Relaxed structures from a DFT study of these cases:
- an N vacancy with added 2 H near the interface of Si3N4 on Si(001)
- an N vacancy near the interface of Si3N4 on Si(001)

They can include metastable forms and reference structures, such as a clean host or a free molecule. Learned potentials proposed many of the starting structures, and made any amorphous part.

A periodic cell (H20N71Si163, net moment 1 μB), relaxed in r2SCAN:
254
Lattice="11.5491 0 0 0 11.5491 0 0.5542 0.4135 28.1478" pbc="T T T"
N 6.823 3.545 0.014
N 11.364 5.05 0.078
Si 6.568 8.975 0.064
N 6.552 10.664 0.129
H 0.053 6.019 0.25
N 4.004 3.965 0.461
N 4.15 0.268 0.576
Si 9.705 0.48 0.813
Si 9.898 4.558 0.969
Si 9.717 8.487 0.978
Si 2.443 3.49 1.136
Si 5.61 3.814 1.205
Si 2.537 11.552 1.23
Si 2.803 7.739 1.316
Si 5.635 11.436 1.417
Si 5.201 7.843 1.541
Si 9.957 2.38 2.224
Si 2.104 5.678 2.335
Si 9.751 6.389 2.368
Si 5.868 5.814 2.503
Si 9.623 10.215 2.492
Si 5.978 1.934 2.575
Si 2.154 9.654 2.559
Si 2.25 1.828 2.696
Si 5.702 9.687 2.926
Si 8.023 2.16 3.723
Si 0.166 6.047 3.692
Si 0.189 2.143 3.791
Si 7.858 6.042 3.766
Si 0.094 9.878 3.763
Si 3.948 5.764 3.879
Si 4.13 1.927 4.049
Si 7.813 9.84 3.95
Si 3.824 9.726 4.213
Si 0.176 4.099 5.108
Si 7.92 4.069 5.115
Si 0.157 7.911 5.13
Si 0.159 0.212 5.191
Si 7.882 0.26 5.221
Si 7.839 7.873 5.235
Si 4.035 3.918 5.296
Si 3.934 7.687 5.309
Si 3.992 0.112 5.485
Si 9.823 4.035 6.51
Si 9.802 7.83 6.539
Si 9.802 0.155 6.591
Si 2.054 4.006 6.563
Si 6.01 4.009 6.554
Si 2.007 7.815 6.605
Si 5.917 7.813 6.591
Si 2.004 0.177 6.687
Si 6.001 0.161 6.676
Si 9.812 2.122 7.907
Si 9.81 5.919 7.927
Si 9.803 9.735 7.931
Si 2.035 2.124 7.987
Si 5.972 2.119 7.97
Si 2.047 5.901 7.96
Si 5.96 5.904 7.953
Si 2.054 9.731 7.962
Si 5.962 9.726 7.964
Si 4.009 2.111 9.291
Si 7.908 2.109 9.3
Si 11.682 2.107 9.349
Si 4.005 5.913 9.284
Si 7.886 5.906 9.298
Si 11.703 5.888 9.336
Si 4.004 9.724 9.289
Si 7.887 9.691 9.316
Si 11.705 9.7 9.341
Si 4.007 11.676 10.575
Si 7.904 11.68 10.57
Si 11.709 11.67 10.62
Si 4.004 4.023 10.679
Si 7.882 4.02 10.699
Si 11.709 4.013 10.744
Si 4.014 7.8 10.693
Si 7.882 7.772 10.722
Si 11.719 7.772 10.741
Si 2.099 11.691 11.946
Si 5.961 11.669 11.866
Si 5.927 4.02 12.038
Si 9.792 11.615 11.962
Si 2.114 4.018 12.089
Si 9.786 4.013 12.09
Si 9.794 7.73 12.111
Si 2.114 7.775 12.11
Si 5.932 7.766 12.077
Si 5.888 2.007 13.234
Si 2.116 2.035 13.345
Si 9.782 1.999 13.267
Si 2.092 9.794 13.323
Si 6.026 9.791 13.263
Si 9.796 9.704 13.358
Si 5.914 5.863 13.546
Si 2.141 5.869 13.585
Si 9.798 5.855 13.595
Si 7.81 1.887 14.5
Si 4.094 9.917 14.536
Si 11.697 1.986 14.607
Si 4.05 2.04 14.702
Si 7.885 9.651 14.721
Si 11.72 9.738 14.694
Si 7.822 5.781 14.947
Si 11.767 5.854 14.977
Si 4.049 5.877 15.065
Si 7.795 3.62 16.005
Si 4.203 8.155 15.985
Si 7.873 11.629 15.97
Si 11.616 11.678 16.021
Si 4.042 11.699 16.096
Si 11.657 3.741 16.154
Si 7.858 7.79 16.231
Si 0.324 7.923 16.192
Si 4.058 3.699 16.383
Si 9.674 3.004 17.227
Si 2.385 8.643 17.343
H 9.716 9.74 17.265
Si 2.003 11.689 17.338
Si 9.694 0.543 17.388
Si 9.843 8.254 17.405
Si 6.033 11.603 17.416
Si 1.978 3.108 17.471
Si 5.97 8.421 17.538
Si 6.101 3.131 17.623
N 6.093 10.044 18.245
N 2.007 10.185 18.249
N 1.83 1.583 18.384
N 6.208 1.479 18.476
H 1.891 4.15 18.532
N 3.013 7.541 18.542
H 0.612 7.933 18.618
N 9.379 3.905 18.7
H 10.056 4.681 18.84
N 5.732 7.248 18.822
N 6.442 4.271 18.931
H 6.505 6.604 18.934
H 6.839 10.066 18.955
Si 4.212 6.719 19.409
N 3.869 4.999 19.474
Si 7.991 4.062 19.644
Si 1.667 7.485 19.554
Si 10.309 8.199 19.737
Si 9.95 11.173 19.663
N 11.083 9.834 19.794
Si 1.223 10.159 19.838
H 10.272 1.862 19.908
N 10.895 1.068 20.046
Si 0.999 1.533 19.959
N 1.368 5.9 19.97
Si 11.236 5.97 20.039
Si 6.345 1.635 20.236
Si 5.229 4.237 20.204
Si 2.31 4.507 20.256
N 1.024 3.189 20.545
N 8.623 10.673 20.537
N 1.838 8.793 20.634
N 5.001 2.645 20.722
N 7.687 2.646 20.654
H 4.085 10.48 20.826
N 1.664 11.59 20.778
N 8.302 5.094 21.029
H 6.222 8.701 21.005
N 3.953 7.157 21.144
N 9.164 7.887 21.051
N 5.855 0.516 21.532
N 5.629 5.123 21.636
N 10.854 5.307 21.565
H 6.436 5.731 21.609
Si 8.38 9.418 21.615
Si 3.128 8.541 21.681
Si 11.331 3.618 21.84
Si 9.354 6.266 21.791
N 6.63 9.2 21.793
N 3.938 10.224 21.813
Si 8.339 3.613 21.923
N 2.973 4.476 21.861
Si 4.854 1.798 22.21
N 9.866 2.838 22.217
Si 4.148 5.75 22.21
Si 5.762 10.55 22.343
Si 2.58 11.522 22.265
N 3.156 1.577 22.438
H 11.531 8.86 22.463
Si 2.463 3.14 22.838
H 11.017 11.618 22.801
N 0.783 3.089 23.134
N 11.308 8.08 23.071
N 2.495 8.251 23.162
N 8.946 9.598 23.309
N 9.178 6.541 23.495
N 8.078 3.851 23.631
N 8.241 1.004 23.833
N 5.441 2.083 23.835
Si 9.19 2.448 23.778
N 2.103 10.889 23.846
N 10.892 11.58 23.811
N 4.168 6.01 23.921
Si 1.151 7.543 23.866
Si 9.805 8.166 23.864
N 1.376 5.893 24.014
N 6.064 10.866 24.031
H 0.545 5.372 24.249
Si 9.225 11.129 24.186
N 3.04 3.568 24.378
H 4.416 7.948 24.365
Si 6.614 0.95 24.454
Si 8.363 5.349 24.493
Si 2.678 9.322 24.467
Si 2.781 5.252 24.746
Si 11.988 2.816 24.776
N 4.33 8.883 24.753
Si 0.778 11.603 24.791
N 6.996 6.29 24.907
N 10.294 2.564 25.001
Si 5.439 5.684 25.021
Si 4.434 2.84 25.073
Si 5.604 9.811 25.339
N 1.413 8.463 25.354
N 1.273 1.552 25.516
N 10.11 8.437 25.589
N 5.189 4.185 25.794
N 11.941 4.158 25.841
N 8.804 10.887 25.87
N 9.086 4.891 26.009
N 6.583 1.063 26.198
Si 10.309 3.754 26.202
N 11.889 10.752 26.154
N 3.907 1.767 26.311
N 6.989 8.864 26.289
Si 11.66 9.07 26.28
Si 8.823 9.269 26.366
N 2.777 5.395 26.483
Si 6.749 7.092 26.451
N 4.761 10.636 26.539
N 5.158 6.569 26.582
Si 2.283 1.762 26.93
Si 8.001 0.429 27.046
Si 5.035 0.694 27.006
Si 1.381 4.617 27.133
Si 4.402 5.112 27.077
H 4.1 10.074 27.061
H 10.298 3.262 27.579
Si 8.559 5.087 27.676
N 7.782 6.598 27.685
Si 11.99 11.111 27.836
N 9.028 1.368 27.921
N 2.025 3.224 27.918
H 2.983 8.334 28.031
N 11.606 9.283 28.041
N 2.027 11.925 27.986
H 7.724 2.993 28.116
H 8.38 7.325 28.068
N 8.843 9.026 28.074

A periodic cell (H20N71Si163, charge +1), relaxed in r2SCAN:
254
Lattice="11.5491 0 0 0 11.5491 0 0.5542 0.4135 28.1478" pbc="T T T"
N 11.356 5.04 0.068
Si 6.594 8.96 0.052
N 6.575 10.647 0.113
H 0.078 5.991 0.285
N 4.005 3.957 0.462
N 4.166 0.244 0.564
Si 9.716 0.463 0.805
Si 9.896 4.544 0.969
Si 9.728 8.464 0.954
Si 2.444 3.482 1.138
Si 5.615 3.802 1.203
Si 2.551 11.538 1.221
Si 2.816 7.732 1.306
Si 5.652 11.421 1.408
Si 5.217 7.833 1.53
Si 9.96 2.366 2.218
Si 2.11 5.674 2.33
Si 9.753 6.379 2.361
Si 5.876 5.803 2.498
Si 9.627 10.196 2.47
Si 5.985 1.922 2.568
Si 2.163 9.645 2.551
Si 2.255 1.813 2.688
Si 5.715 9.675 2.916
Si 8.027 2.154 3.718
Si 0.171 6.043 3.687
Si 0.195 2.136 3.784
Si 7.862 6.038 3.763
Si 0.1 9.872 3.751
Si 3.954 5.761 3.873
Si 7.822 9.833 3.941
Si 4.135 1.921 4.041
Si 3.834 9.722 4.203
Si 0.182 4.095 5.102
Si 7.926 4.065 5.109
Si 0.16 7.909 5.124
Si 0.161 0.207 5.183
Si 7.888 0.254 5.212
Si 7.845 7.87 5.231
Si 4.04 3.914 5.289
Si 3.939 7.685 5.303
Si 3.997 0.107 5.477
Si 6.014 4.009 6.548
Si 9.827 4.035 6.505
Si 9.805 7.832 6.535
Si 9.805 0.154 6.585
Si 2.06 4.005 6.559
Si 2.012 7.816 6.599
Si 5.921 7.814 6.585
Si 2.008 0.175 6.679
Si 6.006 0.161 6.668
Si 9.814 2.123 7.901
Si 5.963 5.906 7.947
Si 9.812 5.921 7.921
Si 9.803 9.737 7.927
Si 2.039 2.123 7.982
Si 5.975 2.119 7.964
Si 2.051 5.903 7.955
Si 2.057 9.734 7.959
Si 5.964 9.728 7.959
Si 4.014 2.113 9.289
Si 7.91 2.114 9.295
Si 11.683 2.11 9.342
Si 4.008 5.919 9.281
Si 7.888 5.912 9.293
Si 11.705 5.893 9.329
Si 4.008 9.732 9.286
Si 7.886 9.698 9.312
Si 11.706 9.705 9.335
Si 4.013 11.681 10.581
Si 7.901 11.688 10.568
Si 11.707 11.676 10.614
Si 4.008 4.028 10.676
Si 7.881 4.027 10.694
Si 11.708 4.018 10.736
Si 4.017 7.81 10.69
Si 7.881 7.781 10.717
Si 11.717 7.778 10.734
Si 2.095 11.7 11.941
Si 5.966 11.681 11.88
Si 5.93 4.03 12.038
Si 9.789 11.626 11.956
Si 2.112 4.027 12.08
Si 9.784 4.023 12.085
Si 9.792 7.741 12.104
Si 2.111 7.788 12.101
Si 5.935 7.78 12.078
Si 5.89 2.026 13.248
Si 2.111 2.046 13.336
Si 9.777 2.009 13.262
Si 2.084 9.804 13.319
Si 6.035 9.8 13.278
Si 9.793 9.716 13.352
Si 5.916 5.876 13.543
Si 2.14 5.883 13.57
Si 9.79 5.868 13.587
Si 7.816 1.897 14.515
Si 4.086 9.938 14.528
Si 11.692 2 14.597
Si 4.037 2.065 14.701
Si 7.902 9.655 14.741
Si 11.71 9.765 14.694
Si 7.82 5.793 14.953
Si 11.763 5.878 14.957
Si 4.043 5.895 15.052
Si 7.786 3.635 16.02
Si 4.201 8.171 15.968
Si 7.88 11.636 15.985
Si 11.61 11.705 16.027
Si 11.646 3.769 16.123
Si 4.033 11.721 16.087
Si 11.863 7.943 16.18
Si 7.873 7.789 16.26
Si 4.027 3.732 16.379
Si 9.684 3.07 17.24
Si 2.375 8.653 17.311
Si 2 11.733 17.334
Si 9.697 0.585 17.398
H 9.71 9.674 17.449
Si 6.018 11.601 17.401
Si 1.941 3.185 17.482
Si 9.872 8.182 17.469
Si 5.958 8.428 17.525
Si 6.064 3.132 17.603
N 6.07 10.046 18.243
N 2.006 10.207 18.234
N 1.809 1.644 18.388
N 6.173 1.481 18.458
H 1.779 4.261 18.536
N 2.933 7.454 18.488
H 0.513 7.857 18.614
N 9.378 4.031 18.688
N 5.685 7.238 18.789
N 6.402 4.271 18.918
H 6.453 6.588 18.9
H 6.827 10.071 18.942
H 10.18 4.418 19.175
Si 4.175 6.715 19.395
N 3.806 5.003 19.494
Si 1.615 7.489 19.511
Si 7.956 4.058 19.61
Si 9.945 11.193 19.655
Si 10.379 8.229 19.841
N 11.095 9.868 19.837
Si 1.241 10.197 19.821
Si 0.982 1.577 19.958
H 10.244 1.868 19.964
N 10.886 1.087 20.073
Si 6.321 1.627 20.208
Si 5.185 4.23 20.195
Si 2.254 4.567 20.331
N 1.396 6.07 20.386
N 0.977 3.247 20.546
N 8.611 10.662 20.505
N 7.682 2.619 20.61
N 1.873 8.817 20.582
N 4.988 2.639 20.715
H 4.094 10.493 20.809
N 1.673 11.627 20.761
N 8.236 5.051 21.012
N 9.095 7.862 21.04
H 6.205 8.682 21.022
N 4.001 7.173 21.14
Si 11.612 6.691 21.228
N 5.852 0.518 21.522
N 5.62 5.107 21.627
H 6.397 5.746 21.555
Si 3.154 8.548 21.644
Si 8.356 9.419 21.585
N 10.75 5.343 21.691
Si 9.184 6.234 21.761
N 6.619 9.202 21.793
N 3.937 10.234 21.795
Si 8.301 3.571 21.902
Si 11.304 3.639 21.85
N 2.991 4.46 21.894
Si 4.859 1.801 22.207
N 9.849 2.834 22.188
Si 4.157 5.752 22.21
Si 2.585 11.536 22.242
Si 5.757 10.556 22.333
N 3.16 1.58 22.442
H 11.614 8.814 22.505
H 11.035 11.643 22.776
Si 2.466 3.131 22.855
N 11.381 7.89 22.886
N 0.778 3.099 23.127
N 2.501 8.249 23.126
N 9.012 9.579 23.252
N 9.095 6.552 23.468
N 8.067 3.834 23.614
N 8.253 0.99 23.807
N 5.453 2.079 23.83
Si 9.191 2.442 23.761
Si 9.786 8.114 23.803
N 2.107 10.892 23.819
N 10.913 11.567 23.786
N 4.167 6.006 23.922
Si 1.231 7.504 23.902
N 1.385 5.856 24.02
N 6.074 10.859 24.017
Si 9.248 11.121 24.16
H 4.417 7.942 24.342
Si 6.627 0.94 24.444
N 3.04 3.544 24.395
H 0.575 5.379 24.412
Si 2.697 9.344 24.425
Si 8.34 5.325 24.494
N 4.335 8.883 24.717
Si 11.99 2.814 24.769
Si 2.807 5.222 24.756
Si 0.788 11.607 24.779
N 6.984 6.266 24.912
N 10.296 2.557 24.981
Si 5.43 5.676 25.03
Si 4.445 2.822 25.079
N 1.402 8.485 25.303
Si 5.617 9.797 25.322
N 1.281 1.551 25.503
N 10.143 8.424 25.505
N 5.176 4.18 25.798
N 11.936 4.156 25.834
N 8.816 10.861 25.831
N 9.085 4.877 25.995
N 11.898 10.75 26.137
N 6.598 1.044 26.185
Si 10.303 3.738 26.195
N 3.919 1.742 26.304
N 7 8.844 26.251
Si 11.66 9.075 26.262
Si 8.83 9.24 26.316
N 2.771 5.397 26.484
Si 6.746 7.08 26.451
N 4.772 10.614 26.523
N 5.15 6.568 26.583
Si 2.295 1.75 26.924
Si 8.021 0.408 27.028
Si 5.05 0.671 27
Si 1.379 4.604 27.136
Si 4.397 5.11 27.088
H 4.13 10.047 27.062
H 10.295 3.24 27.567
Si 8.559 5.07 27.672
N 7.786 6.583 27.674
Si 12.004 11.103 27.827
N 9.06 1.345 27.883
N 2.033 3.212 27.904
H 2.995 8.331 28.02
N 8.868 9.001 28.022
N 11.616 9.263 28.011
N 2.041 11.909 27.97
H 7.712 2.978 28.095
N 7.371 3.945 28.144
H 8.384 7.306 28.061

A periodic cell (H20N71Si163, charge -1), relaxed in r2SCAN:
254
Lattice="11.5491 0 0 0 11.5491 0 0.5542 0.4135 28.1478" pbc="T T T"
N 6.822 3.543 0.009
Si 6.557 8.971 0.048
N 11.369 5.049 0.076
N 6.545 10.661 0.115
H 0.047 6.024 0.23
N 4.001 3.963 0.434
N 4.146 0.278 0.56
Si 9.697 0.479 0.8
Si 9.897 4.565 0.965
Si 9.707 8.485 0.972
Si 2.444 3.492 1.121
Si 5.602 3.817 1.191
Si 2.536 11.557 1.219
Si 2.808 7.742 1.323
Si 5.631 11.44 1.4
Si 5.204 7.848 1.544
Si 9.956 2.381 2.218
Si 2.111 5.68 2.338
Si 9.756 6.392 2.371
Si 5.87 5.815 2.501
Si 9.624 10.216 2.488
Si 5.977 1.938 2.566
Si 2.162 9.662 2.562
Si 2.255 1.833 2.69
Si 5.707 9.697 2.92
Si 8.024 2.163 3.722
Si 0.174 6.054 3.698
Si 0.194 2.148 3.788
Si 7.863 6.045 3.769
Si 0.099 9.883 3.765
Si 3.957 5.771 3.886
Si 4.135 1.931 4.048
Si 7.817 9.847 3.953
Si 3.835 9.735 4.216
Si 0.187 4.103 5.112
Si 7.931 4.073 5.12
Si 0.17 7.919 5.14
Si 0.17 0.218 5.195
Si 7.893 0.265 5.228
Si 7.85 7.879 5.242
Si 4.049 3.923 5.301
Si 3.951 7.698 5.319
Si 4.006 0.119 5.492
Si 9.836 4.042 6.519
Si 9.815 0.164 6.602
Si 2.069 4.012 6.569
Si 6.025 4.015 6.564
Si 2.024 7.825 6.617
Si 5.935 7.824 6.609
Si 9.814 7.841 6.552
Si 2.019 0.184 6.695
Si 6.015 0.169 6.69
Si 9.833 2.132 7.923
Si 9.829 5.927 7.941
Si 2.055 2.132 7.997
Si 5.993 2.128 7.986
Si 2.068 5.908 7.968
Si 5.982 5.91 7.967
Si 2.077 9.742 7.979
Si 5.987 9.738 7.991
Si 9.822 9.746 7.952
Si 4.03 2.122 9.306
Si 7.932 2.122 9.321
Si 4.026 5.918 9.297
Si 7.908 5.913 9.32
Si 4.026 9.736 9.315
Si 11.707 2.118 9.365
Si 11.728 5.896 9.35
Si 7.914 9.709 9.352
Si 11.73 9.711 9.362
Si 7.941 0.157 10.611
Si 4.036 11.694 10.601
Si 11.743 11.685 10.642
Si 4.028 4.032 10.7
Si 7.911 4.029 10.729
Si 4.039 7.802 10.711
Si 7.91 7.777 10.749
Si 11.743 4.024 10.765
Si 11.751 7.778 10.761
Si 5.989 11.696 11.9
Si 2.13 11.711 11.978
Si 9.842 11.652 12.003
Si 2.146 4.029 12.122
Si 5.95 4.028 12.063
Si 9.825 4.026 12.117
Si 9.831 7.732 12.135
Si 2.145 7.772 12.137
Si 5.955 7.77 12.101
Si 5.913 2.03 13.286
Si 9.866 2.035 13.332
Si 2.133 9.799 13.335
Si 6.047 9.803 13.275
Si 2.154 2.053 13.39
Si 9.835 9.718 13.365
Si 2.175 5.872 13.633
Si 5.936 5.865 13.578
Si 9.852 5.857 13.632
Si 7.865 1.912 14.516
Si 4.125 9.935 14.565
Si 11.78 2.054 14.718
Si 7.917 9.654 14.712
Si 11.761 9.741 14.695
Si 4.072 2.073 14.769
Si 7.86 5.782 14.958
Si 11.812 5.832 15.047
Si 4.084 5.871 15.124
Si 7.857 3.632 16.038
Si 4.246 8.17 16.009
Si 7.907 11.632 15.954
Si 11.667 11.672 16.024
Si 4.054 11.713 16.136
Si 7.9 7.796 16.221
Si 0.365 7.934 16.196
Si 11.798 3.772 16.355
Si 4.052 3.697 16.494
Si 9.736 2.958 17.24
H 9.73 9.711 17.295
Si 9.736 0.499 17.361
Si 9.877 8.225 17.409
Si 2.418 8.661 17.361
Si 6.074 11.615 17.406
Si 2.007 11.701 17.396
Si 6.034 8.451 17.545
Si 6.147 3.133 17.619
Si 2.084 3.211 17.9
N 6.156 10.07 18.239
N 2.005 10.177 18.278
N 1.784 1.525 18.479
N 6.259 1.479 18.47
N 3.097 7.58 18.546
H 0.694 7.898 18.593
H 10.809 5.422 18.695
N 9.383 3.673 18.785
N 6.513 4.254 18.927
N 5.828 7.322 18.866
H 6.598 6.673 18.977
H 6.896 10.098 18.959
H 10.219 3.736 19.356
N 3.996 5.079 19.41
Si 4.303 6.762 19.411
Si 1.74 7.439 19.535
Si 9.917 11.082 19.635
Si 8.006 3.988 19.688
Si 10.316 8.14 19.754
N 11.071 9.763 19.799
N 1.44 5.861 19.925
Si 1.208 10.103 19.858
Si 0.901 1.462 20.018
Si 2.353 4.399 19.995
Si 11.309 5.97 19.974
N 10.811 0.949 20.122
H 10.152 1.722 20.101
Si 6.327 1.617 20.229
Si 5.265 4.243 20.175
N 0.854 3.109 20.549
N 8.565 10.59 20.473
N 1.836 8.738 20.64
N 4.977 2.637 20.669
N 7.636 2.614 20.736
H 4.056 10.466 20.828
N 1.599 11.521 20.826
N 9.143 7.846 21.048
H 6.188 8.68 21.005
N 8.29 5.055 21.051
N 3.99 7.155 21.15
N 5.814 0.495 21.507
N 10.84 5.286 21.471
H 6.398 5.734 21.63
Si 8.344 9.37 21.591
N 2.963 4.402 21.715
N 5.635 5.072 21.657
Si 3.13 8.513 21.685
Si 11.287 3.595 21.818
Si 9.365 6.23 21.769
N 6.597 9.172 21.799
N 3.918 10.206 21.816
Si 8.271 3.603 21.977
Si 4.111 5.688 22.146
Si 4.812 1.789 22.163
N 9.817 2.848 22.25
Si 5.735 10.534 22.329
Si 2.555 11.491 22.27
N 3.118 1.554 22.399
H 11.519 8.832 22.426
Si 2.424 3.135 22.752
H 11.007 11.611 22.793
N 0.752 3.119 23.131
N 11.3 8.073 23.06
N 2.487 8.25 23.168
N 8.929 9.576 23.289
N 9.191 6.506 23.484
N 8.033 3.832 23.685
N 8.224 0.988 23.828
N 5.412 2.059 23.797
Si 9.167 2.439 23.8
Si 9.794 8.144 23.843
N 10.878 11.567 23.804
H 0.557 5.303 23.911
N 4.143 5.978 23.872
Si 1.14 7.534 23.853
N 2.098 10.88 23.868
N 1.372 5.885 23.967
N 6.046 10.852 24.018
Si 9.209 11.11 24.167
N 3.02 3.551 24.307
Si 6.591 0.939 24.428
H 4.403 7.943 24.357
Si 8.355 5.343 24.495
Si 2.664 9.31 24.475
Si 2.761 5.223 24.701
Si 11.975 2.82 24.767
N 4.314 8.867 24.77
Si 0.763 11.597 24.786
N 6.982 6.288 24.888
N 10.279 2.554 25.017
Si 4.407 2.83 25.021
Si 5.42 5.672 24.971
Si 5.588 9.806 25.33
N 1.397 8.439 25.355
N 1.253 1.549 25.511
N 10.096 8.425 25.575
N 5.173 4.17 25.75
N 11.931 4.154 25.838
N 8.791 10.874 25.857
N 9.085 4.902 26.015
N 11.877 10.741 26.149
N 6.571 1.06 26.178
Si 10.303 3.759 26.201
N 3.89 1.771 26.287
N 6.973 8.856 26.285
Si 11.645 9.057 26.27
N 2.767 5.371 26.444
Si 6.725 7.08 26.43
Si 8.812 9.257 26.353
N 5.136 6.554 26.547
N 4.752 10.639 26.531
Si 2.27 1.762 26.916
Si 7.99 0.424 27.026
Si 5.022 0.702 26.984
Si 4.393 5.092 27.036
Si 1.373 4.614 27.116
H 4.086 10.083 27.051
H 10.285 3.28 27.585
Si 8.552 5.094 27.673
N 7.751 6.593 27.678
Si 11.983 11.104 27.827
N 9.018 1.359 27.909
N 2.018 3.223 27.913
H 2.985 8.336 28.038
N 11.596 9.275 28.035
N 2.019 11.924 27.979
H 7.724 2.991 28.11
H 8.347 7.326 28.052
N 8.833 9.017 28.065
